Calculated properties

r2SCAN+rVV10 gives CoAg3 in Pm-3m a largest spin moment on one atom of 1.959 μB. PBEsol gives a (11-20)-oriented surface of IrAl3 in #166 (7.2 Å thick) a density of states within about 0.2 eV of the Fermi level of 0.542 states/eV per atom. LDA predicts that a neutral Sn antisite on the Si site (Sn_Si) (next to 4 Sn) in SnGeSi in #156 (vs. pure elements, 24 atoms/cell) (remark: doubtful: it includes the strain energy of another functional's geometry) has a formation energy of 0.1 eV. PBE gives Al2In4As5P in #1 a mean distance from Al to its 4 nearest neighbours of 2.478 Å. BLYP gives a (0 0 1)-oriented surface of Pd in #225 (15.5 Å thick) a calculated band gap of 0.0 eV. When bulk Pd (Fm-3m) is measured, the band gap is 0 eV (a metal, no gap). PBEsol gives a (0 0 1)-oriented surface of Si in #12 (4.7 Å thick hydrogen-passivated film) a calculated band gap of 1.9 eV. In the lab, bulk Si (phase not stated) shows a band gap of 1.12 eV (298 K, indirect, bulk). LDA gives a (0 0 1)-oriented surface of ZnSnO3 in #12 (5.8 Å thick) a calculated band gap of 2.0 eV. Measurements on ZnSnO3 (phase not stated) find a band gap of 3.5 eV (1e+20 carriers per cm³). PBEsol predicts that substitutional Au on the Mg site (Au_Mg) (next to 3 S and 1 Se) in Mg3S2Se in #156 (site fraction 1/12) (remark: doubtful) has a net spin moment of the cell of 0.908 μB and a largest spin moment on one atom of 0.245 μB. PBE gives a (11-20)-oriented surface of BaTiNi2Sb2 in #160 (6.4 Å thick) an ionization potential of 3.5 eV. MS2 predicts that Sn substituting for Al in Pt2CuAl in P4/mmm (25% Sn) has a density of states within about 0.4 eV of the Fermi level of 0.225 states/eV per atom. PBE predicts that a (1 1 0)-oriented surface of LaPtGe in #109 (6.1 Å thick) has a density of states within about 0.2 eV of the Fermi level of 0.713 states/eV per atom. r2SCAN gives Sb substituting for Sn (site 2 of 2) in PbSn4Te5 in I4/mmm (12.5% Sb) (remark: doubtful) a net spin moment of the cell of 1 μB and a largest spin moment on one atom of 0.273 μB. LDA predicts that a 2D slab of AgSb2AlSe5 in #156 (1-layer) has a density of states within about 0.2 eV of the Fermi level of 0.229 states/eV per atom. WC gives AlInS3 in #161 an electron effective mass of 0.13 m_e. rVV10 predicts that substitutional vanadium on the W site (site 2 of 4) in ordered WSe1.25Te0.75 in #6 (site fraction 1/8) has a lattice constant a of 5.962 Å, a lattice constant b of 3.454 Å, a lattice constant c of 13.58 Å, a mean distance from the doped site to its 6 nearest neighbours of 2.593 Å and a change in volume per atom of -0.451 %. HSE06 predicts that the (010) surface of In4AlAs2Sb3 in Cm (6.7 Å film) has an electron affinity of 4.4 eV.